Calculated properties

r2SCAN on r2SCAN+rVV10 geometries run on amorphous SiO2 (OSiMe3: 2.1 nm⁻², OH: 2.1 nm⁻²), C atom (in C4H13HfO4; bonded to 3 H and O; C-O 1.40 Å; one of 3 alike) of reacted Hf(OMe)4 (turned into C4H13HfO4 (with H from the slab, on O)), at a coverage of 0.69/nm² (remark: one small patch, and a learned potential made the glass; the surface is metastable, as it has a lower form; other products may be lower) finished: Bader charge on C in the ground state = 0.59 e, final-state Bader charge of C, including the core-hole charge = -0.53 e, gain in QTAIM electron population of the adsorbate due to the core hole (exaggerates the charge transfer) = 0.10, range of initial-state C 1s core-level shifts among like atoms (max − min) = 0.21 eV
r2SCAN on r2SCAN+rVV10 geometries run on bare m-HfO2(001) surface, C atom (bonded to 3 F and C; C-F 1.31 to 1.43 Å, C-C 1.54 Å) of intact adsorbed hexafluoroacetylacetone (enol), at a coverage of 0.95/nm² (remark: the surface is metastable, as it has a lower form; at best metastable, as a reacted form is lower; a bond of the surface opens) finished: Bader charge on C in the ground state = 1.79 e
DFT (r2SCAN) run on 4H-SiC in P63mc, Sc on Si's site, 4H polytype, charge -1, on the Si site with 4 C at 1.88 to 1.89 Å, atom: C with 3 Si at 1.82 to 1.83 Å and 1 Sc at 2.11 Å, 2.1 Å from the defect finished: ground-state Bader charge of C = -2.65 e, defect-induced change in the Bader charge on carbon = 0.08 e